(100) surface of silicon, initially bare with p(2×2) buckled dimers, after addition of 10.2 chlorine atoms per square nanometer, one impact of a neutral 35 eV Ar atom, incident along the surface normal, on a trajectory passing 1.55 Å from the Cl atom 0.7 Å below the top and 1.81 Å from the Cl atom 1.9 Å below the top, substrate at 0 K
functional: RPBE on r2SCAN geometries
remark: not checked against measurements; a longer run might end differently; one trajectory, not a mean
net impact-induced energy change after slab relaxation, counting departed species at rest and taking the unimpacted slab plus free projectile as zero: 3.82 eV